ZnTe (zinc telluride), (001) biaxial strain, ε = -0.5% by DFT-PBEsol → mass per unit volume 5.771 g/cm^3, average nearest-neighbor distance 2.622 Å, shortest center-to-vertex distance in the Te coordination polyhedron 2.622 Å, maximum first-shell bond length around tellurium 2.622 Å; vs measured: unstrained ZnTe (zincblende, F-43m): density 5.72 g/cm³ (300 K)
trigonal HfSiC$_{2}$ [P3m1, No. 156], +2% uniaxial strain parallel to [1$\bar{1}$00] by DFT (LDA) → elastic strain energy 3.218 meV per atom, uniaxial stress (tension positive) 4.075 GPa
AlSb [F-43m] by HSE06@PBE → calculated smallest direct gap 2.199 eV; vs measured: smallest direct gap 2.27 eV (300 K)
RhAl3 [Pm-3m] by DFT-PBEsol → unit-cell parameter a 3.842 Å, mass per unit volume 5.381 g/cm^3, average nearest-neighbor distance 2.717 Å